First-principles data

Crystal & Case & Functional & Remark & Log10 of the rate constant of the reaction from the adsorbed state in s⁻¹ (250 °C) \\
\hline
amorphous SiO$_{2}$ with 4.1 OH per 100 Å² of surface & reaction O-[C6H15Si]* + HfCl4 → O-HfCl3* + [C6H15Si]Cl at a full inhibitor layer of butyl(dimethylamino)dimethylsilane (bound by SiMe2(nBu)(NMe2) + H* → SiC6H15* + C2H7N; 2.1 per nm²), 1.45 nm² cell, gas at 10 Pa & transition-state theory on rev-vdW-DF2//r²SCAN+rVV10 & not checked against measurements; one patch of a glass that a learned potential made; the slab has a lower form; with estimated vibrations & -6.7 \\